We ran r2SCAN on tetragonal Ag8PdZnAl2 (P4mm) (middle impurity pair) and found that its d_min(Pd–Pd) is 3.952 Å. When Mg7PdC4 (Immm) (close pair) is calculated with r2SCAN, the d_min(Pd–Pd) is 2.583 Å. When triclinic Ca6Ag5PdAl9 (P1) (distant dopant pair) is calculated with r2SCAN, the d_min(Pd–Pd) is 5.428 Å. We ran r2SCAN on trigonal Zr9Mo3PdRh5 (P312) (distant dopant pair) and found that its d_min(Pd–Pd) is 7.362 Å. When triclinic Co9PdB4P2 (P1) (short dopant–dopant distance) is calculated with r2SCAN, the d_min(Pd–Pd) is 2.674 Å. When monoclinic In7PdSb8 (Cm) (short dopant–dopant distance) is calculated with r2SCAN, the d_min(Pd–Pd) is 4.723 Å. When triclinic PdB11Si4 (P1) (middle impurity pair) is calculated with r2SCAN, the d_min(Pd–Pd) is 2.735 Å. When Nb5PdSe8 (P1) (close pair) is calculated with r2SCAN, the d_min(Pd–Pd) is 2.743 Å. When triclinic Sc14Hf14Ir19Pd2 (P1) (short dopant–dopant distance) is calculated with r2SCAN, the d_min(Pd–Pd) is 3.137 Å.